First-principles data

With r²SCAN+rVV10//rev-vdW-DF2, we obtain for the dissociation of adsorbed OC(O)CFO into adsorbed CFC(O)O and O on Cu(111) (remark: not checked against measurements) a ΔE_rxn (species adsorbed separately) of 1.51 eV.

With ωB97X-D3(BJ), we obtain for the gas-phase ligand exchange Cu(dmap)2 + BH3 → CuH(dmap) + BH2OCH(CH2N(CH3)2)(CH3) (dmap: 1-dimethylamino-2-propoxide) a transition-state entropy at 298 K and 1 bar (relative to the separated reactants, doublet path, step 1 of 2) of -173.7 J/(mol K) and a zero-point contribution to the transition-state enthalpy (relative to the separated reactants, doublet path, step 1 of 2) of 19.5 kJ/mol.

With HSE06 on r²SCAN+rVV10 geometries, we obtain for tetragonal (P42/nmc) ZrO2 with Ce on 6.25% of the cation sites (clamped to the polar phase's (111) plane at -2% biaxial strain, in its own lowest orientation, one quasi-random Zr30Ce2O64 cell) (remark: not checked against measurements) a calculated energy band gap (counting any defect levels) of 4.3 eV.

With r²SCAN-D4/SMD//B3LYP-D4 with no outer waters, we obtain for the aqueous conversion of [Ru(HO2)2(OH)2(H2O)2] (octahedral, triplet, ligand bound by 2 O, protonated at O ×2) to [Ru(HO2)2(OH)2(H2O)2] (octahedral, singlet, ligand bound by 2 O, protonated at O ×2) (ligand, in any protonation state: peroxide) (remark: not checked against measurements) a standard Gibbs free energy change at 25 °C of 0.5 kJ mol⁻¹.

With LAK on r²SCAN geometries, we obtain for the metal atom (of those within 4 Å) whose 1s level changes most at interstitial H (charge +1) in amorphous In-Ga-Zn oxide (In:Ga:Zn = 10:1:1) (remark: such values missed their lab check; a learned potential made the glass) a magnitude of the ⁶⁷Zn quadrupole coupling constant C_Q, averaged over 5 sites where the metal is Zn of 23.4 MHz, a smallest absolute ⁶⁷Zn quadrupole coupling constant C_Q among 5 sites occupied by Zn of 13.3 MHz, a maximum absolute nuclear quadrupole coupling constant C_Q of zinc-67 among 5 sites where that atom is zinc of 36.8 MHz and a 1σ width of the distribution of zinc-67 quadrupolar coupling (C_Q) magnitudes over 5 Zn sites of 9.3 MHz.

With rev-vdW-DF2, we obtain for a single Al-for-Ti substitution 2.8 Å deep in the Si/Ti-terminated C54-TiSi2(131) slab (crystal axes a, b, c in order of increasing length) a h_Al above the clean-surface top atomic plane of -2.83 angstrom, a shift of Al from its lattice site of 0.03 angstrom, a shortest d(Al–Si) of 2.60 angstrom, a shortest d(Al–Ti) of 3.06 angstrom, a Bader net atomic charge Q(Al) of 1.49 e and a maximum displacement of the host atoms of 0.34 angstrom.

With r²SCAN on HSE06 geometries, we obtain for the Si_Ga-V_Ga complex in InGaZnO4 (P2/m) (Ga and Zn ordered in rows, charge -1, spin 1/2, about C1 symmetry, nucleus: Zn with 4 O at 1.91 to 2.01 Å, 2.27 Å from the atom with the most spin) (remark: this charge is never the stable one; the isotropic part lacks core polarization) an isotropic hyperfine coupling constant of ⁶⁷Zn of -35.1 MHz and an axial hyperfine parameter b(⁶⁷Zn) (where A∥ = a + 2b) of 5.94 MHz.

With ωB97M-V//ωB97X-D3(BJ), we obtain for the gas-phase dissociative ionization e⁻ + InMe3(PMe3) → InMe2(PMe3) + CH3⁺ + 2 e⁻ (remark: not checked against measurements) a 0 K thermochemical limit for the reaction of 12.57 eV.

Calculations on the electron-attachment-induced fragmentation of vapor-phase GeFI into GeI⁻ and neutral F with B2GP-PLYP-D3(BJ)//ωB97X-D3(BJ) (remark: not checked against measurements) yield a 0 K thermochemical limit for the reaction of 3.81 eV.

Calculations on the coherent twin boundary through the anions on (111) in PbS (Fm-3m) (repeated every 31 Å) with HSE06 on r²SCAN geometries (remark: not checked against measurements) yield a calculated band gap reduction of 0.067 eV, a ΔEv relative to the perfect crystal of 0.037 eV, a CBM shift relative to the perfect crystal of -0.030 eV and a calculated band gap of the perfect crystal of 0.871 eV.

Calculations on the point defect H_N in w-InN (net charge +2 e) with hybrid DFT (HSE06) (remark: rough, as an atom is too loosely held to be harmonic) yield a longitudinal force constant ΦL(H–In) for the 3 In atoms nearest to H of -0.9 eV/Å² and a bond-stretching force constant k between H and its 4th closest In atom of -0.8 eV/Å².

With optB88-vdW//rev-vdW-DF2, we obtain for surface decomposition of SiH2I2* to SiHI2* + H* on the Si termination of TaSi2(10-12) (remark: not checked against measurements) a ΔE_rxn (species adsorbed separately) of -0.41 eV.

Calculations on the point defect Na_C in cubic diamond (C) (most stable configuration of each charge state) with hybrid DFT (HSE06) (remark: the spin is unsure) yield a formation energy change ΔE_form at the VBM for defect charge -1 and a -1.5% hydrostatic change in cell volume of 468 meV, a formation energy change ΔE_form at the VBM for defect charge -1 and a +1.5% hydrostatic change in cell volume of -462 meV, a formation energy relative to the unstrained crystal at -2% biaxial strain in the (001) plane, most stable orientation, defect charge -1, Fermi energy at the valence band edge of 859 meV, a formation energy relative to the unstrained crystal at +2% biaxial strain in the (001) plane, most stable orientation, defect charge -1, Fermi energy at the valence band edge of -1433 meV, a change in defect formation energy at -1% strain under uniaxial stress along [110] for charge state -1, most favorable orientation, Fermi level at the VBM of 190 meV and a change in defect formation energy at +1% strain under uniaxial stress along [110] for charge state -1, most favorable orientation, Fermi level at the VBM of -362 meV.

With ωB97X-D3(BJ), we obtain for gaseous MoO2Me⁻ (triplet, anion of: methyldioxomolybdenum) (remark: a ground state's spin is unsure) a charge on the Mo atom from Hirshfeld population analysis (HPA) of 0.48 e, a partial charge per O atom (Hirshfeld) of -0.56 e, a sum of Hirshfeld atomic charges over the CH3 ligand of -0.37 e, a Hirshfeld atomic spin population of molybdenum of 1.84, a Hirshfeld spin population per O atom of 0.04 and a Hirshfeld spin population on the methyl ligand of 0.09.

Calculations on an isolated neutral Ne–Ir atom pair (lowest electronic state identified) with scalar-relativistic r²SCAN yield a HOMO energy at 0.25 Å of -5.08 eV, a HOMO energy at 0.3 Å of -6.05 eV, a HOMO energy at 0.35 Å of -6.06 eV, a HOMO energy at 0.4 Å of -6.06 eV, a HOMO energy at 0.45 Å of -5.92 eV and a HOMO energy at 0.5 Å of -5.55 eV.

With r²SCAN+rVV10, we obtain for an F atom (bonded to 2 Ti of the surface) of reacted MoF6 (split into F5MoO (with O from the slab, on Ti) and F (on Ti)) on hydroxylated (001) surface of anatase TiO2 with 4.7 terminal OH groups per nm² (areal coverage of 0.78 per square nanometer) (remark: the real surface's full reconstruction is left out; other products may be lower) a shortest F(adsorbate)–Ti(surface) bond length of 1.90 angstrom, a longest F–Ti bond length to the surface of 2.01 angstrom and a vertical distance above the highest heavy atom of the adsorbate-free surface of -1.8 angstrom.